HISS predicts that the H interstitial near the interfaces of a HfO<sub>2</sub>/SiO<sub>2</sub>/Si(110) gate stack (6.5 Å into the Si from interface 1, the upper (110) face of Si against SiO<sub>2</sub>, bonded to 2 Si at charge +1, bonded to 1 Si at charge -1) (remark: one site in one model; a metastable level in HSE06; the same calculation in HSE06 missed its lab check) has a thermodynamic transition level ε(+1/0) relative to the Si valence band maximum of 1.25 eV and a thermodynamic transition level ε(0/-1) relative to the Si valence band maximum of 0.88 eV. r2SCAN+rVV10 predicts that the reaction CH3* + H* → CH4(g) (recombinative desorption) at facing atoms of two dimer rows (Ge-CH3 and Sn-H) on otherwise clean germanium (001)-(2×1) surface (2.56 nm² surface cell) has a R(C-H) in the transition-state geometry, new bond of 1.64 Å, a d(Ge–C) at the TS (bond cleaved) of 2.43 Å, a d(Sn–H) at the TS (bond cleaved) of 1.90 Å and a lower bound on the imaginary vibrational wavenumber of the transition state of 1019 cm⁻¹. r2SCAN ΔSCF on r2SCAN+rVV10 geometries predicts that a surface O atom (bonded to 3 Zr, and to B of the adsorbate; 0.9 Å below the adsorbate-free surface's top heavy atom) beside intact adsorbed BF3 on hydroxyl-covered monoclinic ZrO<sub>2</sub>(-111) with a bridging OH density of 4.5 × 10¹⁴ cm⁻² (surface concentration Γ = 0.75 nm⁻²) (remark: its lab check passed, but had no case like this; a bond of the surface opens) has an E<sub>B</sub>(O 1s) (adsorbate-free surface E<sub>vac</sub> = 0, calibrated to one experimental line) of 536.07 eV, an O 1s relative binding energy (substrate line set to zero) of 1.41 eV, an initial-state contribution to the substrate-referenced oxygen 1s binding-energy shift of 0.58 eV and a screening component of the substrate-referenced oxygen 1s binding-energy shift of 0.83 eV. PBEsol on HSE06 geometries gives Hf on Al's site next to Zn on Al's site in wurtzite AlN in P63mc (charge -1, spin 1/2, about Cs symmetry, nucleus: N with 4 Al at 1.87 to 1.90 Å, 3.66 Å from the atom with the most spin, mean of 2 alike) a ¹⁴N Fermi contact hyperfine constant of 17.0 MHz, a nitrogen-14 anisotropic hyperfine parameter (A∥ − a)/2 of 0.81 MHz and a spin density integrated over the atom's Voronoi cell of 0.033 electrons. PBEsol on r2SCAN geometries predicts that substitutional boron on an titanium site in a-Ru<sub>50</sub>Ti<sub>50</sub> (average over sites) (remark: the same calculation in r2SCAN missed its lab check; a learned potential made the glass; only 1 site gave a value; sites were chosen for an easy hop of the host's atom) has a vacancy-mechanism activation energy referenced to Ti self-diffusion, ΔE<sub>m</sub> − E<sub>b</sub> with E<sub>b</sub> positive for attraction of -1.20 eV. r2SCAN with a full core hole gives an O atom (neighbours Ga at 1.88 Å (which has 4 O), In at 2.06 Å (5 O), In at 2.30 Å (6 O); 2.24 Å from the defect) at an O vacancy (charge +2; the missing O was bonded to 2 In and 1 Ga; nearest metals Ga at 2.0 Å, In at 2.2 Å, In at 2.5 Å, Ga at 3.3 Å and Zn at 3.6 Å) in a-In–Ga–Zn–O with cation ratio In:Ga:Zn = 2:1:2 (broadening = 1 eV, energy calibrated to expt. ZnO peak) (remark: such values missed their lab check; a learned potential made the glass; includes a lasting rearrangement of the glass) an O K-edge onset energy (σ = 0.25 Mb) of 530.99 eV, a centre of gravity of the oxygen K-edge X-ray absorption spectrum over 528–548 eV of 538.41 eV, a 1st peak energy in O K-XANES (of 5 peaks) of 533.0 eV, a position of the 2nd of 5 oxygen K-edge absorption peaks of 534.7 eV, an energy position of peak 3 of 5 in the O K-edge absorption spectrum of 537.7 eV and a location of the 4th of 5 maxima in the O K-edge absorption cross-section of 541.3 eV. r2SCAN+rVV10 gives a loss peak (mostly the O-H stretch of OH bonded to Si) in the infrared difference spectrum (after less before, reacting groups only, field normal to the surface, 20 cm-1 line width) of the step O-SiMe3* + Sn(NMe2)4 → O-Sn(NMe2)3* + SiMe3(NMe2) (earlier: SiMe3(NMe2) binds at O-H and loses NMe2 as HNMe2) on Q³ α-cristobalite SiO<sub>2</sub>(101) surface (4.9 SiOH nm⁻²) (cell area 1.6 nm²) (remark: not checked against measurements; the product may have lower forms) an I<sub>IR</sub> lost per cell (one line of equal height) of 29 km/mol. ωB97M-V/SMD//B3LYP-D4 with no outer waters predicts that the aqueous equilibrium [Ce(H2O)8]³⁺ + C6H8N3O2⁻ ⇌ [Ce(C6H8N3O2)(H2O)7]²⁺ + H2O (ligand, in any protonation state: L-histidinate) (remark: this method missed its lab check; the method's mean absolute error on like measurements is 9.3 log units) has a binding constant expressed as log10 K at 25 °C of 9.8 and a Δ<sub>r</sub>G° at 25 °C of -56.1 kJ mol⁻¹. DFT-HSE06 gives the complex formed by Mg at the B position and Mg at the B position in zinc-blende boron nitride (charge 0, spin 1, about C2v symmetry, nucleus: N with 4 B at 1.54 to 1.58 Å, 2.38 Å from the atom with the most spin, mean of 4 alike) (remark: probably depends on the cell's size) a ¹⁴N Fermi contact hyperfine constant of 1.81 MHz, a nitrogen-14 anisotropic hyperfine parameter (A∥ − a)/2 of 1.25 MHz, a ¹⁴N NQCC of 0.41 MHz, an asymmetry parameter η of 0.69, a spin density integrated over the atom's Voronoi cell of 0.039 electrons and a s-orbital spin population in the atom's PAW sphere of 0.002 electrons. PBEsol ΔSCF on r2SCAN+rVV10 geometries predicts that a surface O atom (bonded to 2 Ti, and to Si of the adsorbate; 0.7 Å below the adsorbate-free surface's top heavy atom) beside intact adsorbed Si(nPr)Cl3 on hydroxylated anatase TiO2(001), with 4.7 terminal OH per nm² (coverage 0.78 per nm²) (remark: its lab check passed, but had no case like this; the real surface's full reconstruction is left out) has an E<sub>B</sub>(O 1s) (adsorbate-free surface E<sub>vac</sub> = 0, calibrated to one experimental line) of 536.69 eV and an O 1s relative binding energy (substrate line set to zero) of 1.00 eV. BEEF-vdW on rescaled rev-vdW-DF2 geometries gives substitutional Sc at the Si site 4.4 Å below the Co/Si-terminated CoSi(100) surface (remark: the same calculation in rev-vdW-DF2 missed its lab check on pure metals; the clean slab may be magnetic) an energy to replace one silicon atom with scandium using the elemental solids as reservoirs of 0.84 eV. DFT-r2SCAN gives the complex formed by Y at the Hf position and S at the O position in monoclinic hafnium oxide in P2<sub>1</sub>/c, No. 14 (charge state +1, at the O site coordinated by 3 Hf at 2.04–2.14 Å) (remark: such values missed their lab check) an O 1s initial-state CLS (binding-energy scale, perfect-crystal reference) of one atom at a distance of 5.5 Å from the defect centre of 0.33 eV. ωB97X-D3(BJ) predicts that the gas-phase insertion NbH3Cp2 + SiF2 → NbH2(SiHF2)Cp2 has an entropy change from separated reactants to the transition state on the singlet potential energy surface at 298 K and 1 bar of -171.1 J/(mol K) and a zero-point vibrational energy contribution to the enthalpy of activation from separated reactants along the singlet path of 6.2 kJ mol⁻¹. DFT-PBEsol gives diffusion of the pair of substitutional S and a vacancy on Si sites along the coincidence interface of Si-terminated NiSi2(111) with Si-terminated 3C-SiC(111) (near-coincidence 9:13 cell, rotated through 13.9°, SiC layer under 2.9% and 2.9% in-plane strain) (remark: the same calculation in r2SCAN missed its lab check; an idealized interface) a segregation energy referenced to the identical defect in bulk NiSi<sub>2</sub> (negative values favor segregation) of -0.68 eV. ωB97M-V//ωB97X-D3(BJ) gives gaseous Ni(OH)(dmamp) (name: (1-dimethylamino-2-methyl-2-propoxo)(hydroxo)nickel) an energy of the optimised anion relative to the vertically formed anion of -0.27 eV. DD-r2SCAN gives the complex formed by an O vacancy and S at the O position in ZnO (zinc oxide) (net spin moment: 0 μB for charge +2, 1 μB for charge +1, metastable defect configuration for charge +1) (remark: one charge is never the lowest (negative U); from an extrapolated curve; such barriers missed their lab check, and real ones can be far lower) a classical e⁻ capture barrier (CCD curve crossing, q<sub>initial</sub> = +2) of 0.02 eV, a Marcus barrier height for electron trapping at the defect with charge +2 of 0.02 eV and a Marcus activation energy for hole capture by the defect in charge state +1 of 0.29 eV.